α-TiCu4 (100) surface, 8.7 Å slab; DFT-HSE06 (remark: doubtful: it includes the strain energy of another functional's geometry); surface energy γ: 2.17 J m-2
PdCu2Sn2 (P-6m2), (11-20) surface, 4.4 Å film; DFT-HSE06 (remark: doubtful: it includes the strain energy of another functional's geometry); surface energy γ: 0.73 J m-2